HgZn2S3 in R3 by DFT-r2SCAN → calculated widest DOS gap near the Fermi level EF 1.379 eV, calculated electronic gap between occupied and empty levels 1.379 eV
PdPt₂Ti₂ in P4/mbm, No. 127, Ni_Pt defect, 1-in-12 replacement by DFT-HSE06 → substitution energy 1.03 eV
CaNbRu₃Ta in I4/mmm, No. 139 by mBEEF → calculated energy gap 0.00 eV
CoHfPt₂ in I4/mmm, No. 139, (100)-oriented surface, film thickness 5.8 Å by DFT-PBEsol → workfunction 4.60 eV